Computed values

[r2SCAN-D4//PBE0-D3(BJ)] the gas-phase reaction BCl2(NCO) → BCl2 + NCO (remark: not checked against measurements): BDE at 298 K = 530.1 kJ/mol
[PBEsol ΔSCF on r2SCAN+rVV10 geometries] CH3-terminated amorphous SiO2 (4.1 Si-CH3 nm⁻²), Cl atom (bonded to Ta; Cl-Ta 2.25 Å) of intact adsorbed TaCl5, adsorbate coverage of 0.69 per nm² (remark: not checked against measurements; one small patch, and a learned potential made the glass): Cl 2p3/2 core-level shift relative to Cl bonded to Ta in gas-phase TaCl5 (heavy-atom neighbor at 2.27 Å) = -1.40 eV